DFT results

With binary-encounter-Bethe (BEB) theory on Hartree-Fock orbitals with an ωB97M-V threshold, we obtain for gaseous GaF2Br (name: bromodifluorogallium) (remark: not checked against measurements) a total ionisation cross section σ$_{ion}$ for 100 eV electrons of 7.62 Å², a total ionisation cross section σ$_{ion}$ for 200 eV electrons of 6.59 Å², a total ionisation cross section σ$_{ion}$ for 500 eV electrons of 4.27 Å² and a total ionisation cross section σ$_{ion}$ for 1000 eV electrons of 2.74 Å².

Calculations on gaseous RhClBr (name: bromochlororhodium) with binary-encounter-Bethe (BEB) theory on Hartree-Fock orbitals with an ωB97M-V threshold (remark: not checked against measurements; Hartree-Fock's electronic state may differ from DFT's) yield a total ionisation cross section σ$_{ion}$ for 100 eV electrons of 11.2 Å², a total ionisation cross section σ$_{ion}$ for 200 eV electrons of 8.81 Å², a total ionisation cross section σ$_{ion}$ for 500 eV electrons of 5.17 Å² and a total ionisation cross section σ$_{ion}$ for 1000 eV electrons of 3.13 Å².

Calculations on gaseous TaCl4(OtBu) (name: (tert-butoxo)tetrachlorotantalum) with binary-encounter-Bethe (BEB) theory on Hartree-Fock orbitals with an ωB97M-V threshold (remark: not checked against measurements; its ionization threshold is unsure; Hartree-Fock's electronic state may differ from DFT's) yield a total ionisation cross section σ$_{ion}$ for 100 eV electrons of 25.8 Å², a total ionisation cross section σ$_{ion}$ for 200 eV electrons of 20.6 Å², a total ionisation cross section σ$_{ion}$ for 500 eV electrons of 12.1 Å² and a total ionisation cross section σ$_{ion}$ for 1000 eV electrons of 7.35 Å².

Calculations on gaseous CH3OO (name: methylperoxyl radical) with binary-encounter-Bethe (BEB) theory on Hartree-Fock orbitals with an ωB97M-V threshold (remark: not checked against measurements) yield a total ionisation cross section σ$_{ion}$ for 100 eV electrons of 5.36 Å², a total ionisation cross section σ$_{ion}$ for 200 eV electrons of 4.63 Å², a total ionisation cross section σ$_{ion}$ for 500 eV electrons of 2.90 Å² and a total ionisation cross section σ$_{ion}$ for 1000 eV electrons of 1.81 Å².

With binary-encounter-Bethe (BEB) theory on Hartree-Fock orbitals with an ωB97M-V threshold, we obtain for gaseous BBr2(SH) (name: dibromo(sulfanyl)borane) (remark: not checked against measurements) a total ionisation cross section σ$_{ion}$ for 100 eV electrons of 12.2 Å², a total ionisation cross section σ$_{ion}$ for 200 eV electrons of 9.16 Å², a total ionisation cross section σ$_{ion}$ for 500 eV electrons of 5.14 Å² and a total ionisation cross section σ$_{ion}$ for 1000 eV electrons of 3.06 Å².

With binary-encounter-Bethe (BEB) theory on Hartree-Fock orbitals with an ωB97M-V threshold, we obtain for gaseous HI (name: hydrogen iodide) (remark: not checked against measurements) a total ionisation cross section σ$_{ion}$ for 100 eV electrons of 5.28 Å², a total ionisation cross section σ$_{ion}$ for 200 eV electrons of 3.79 Å², a total ionisation cross section σ$_{ion}$ for 500 eV electrons of 2.06 Å² and a total ionisation cross section σ$_{ion}$ for 1000 eV electrons of 1.21 Å².

Calculations on gaseous RuF3 (name: ruthenium trifluoride) with binary-encounter-Bethe (BEB) theory on Hartree-Fock orbitals with an ωB97M-V threshold (remark: not checked against measurements; Hartree-Fock's electronic state may differ from DFT's) yield a total ionisation cross section σ$_{ion}$ for 100 eV electrons of 6.79 Å², a total ionisation cross section σ$_{ion}$ for 200 eV electrons of 6.33 Å², a total ionisation cross section σ$_{ion}$ for 500 eV electrons of 4.24 Å² and a total ionisation cross section σ$_{ion}$ for 1000 eV electrons of 2.72 Å².

Calculations on gaseous [ZnBr2]2 (name: zinc dibromide dimer) with binary-encounter-Bethe (BEB) theory on Hartree-Fock orbitals with an ωB97M-V threshold (remark: not checked against measurements) yield a total ionisation cross section σ$_{ion}$ for 100 eV electrons of 18.6 Å², a total ionisation cross section σ$_{ion}$ for 200 eV electrons of 14.7 Å², a total ionisation cross section σ$_{ion}$ for 500 eV electrons of 8.91 Å² and a total ionisation cross section σ$_{ion}$ for 1000 eV electrons of 5.56 Å².